DFT-PBEsol predicts that MgCo3Mn6O16 in P3m1 (remark: not the ground state; doubtful) has an energy relative to the composition-weighted average of Mg2Mn3O8 and Co2Mn3O8 in their P63mc forms of 37.12 meV/atom.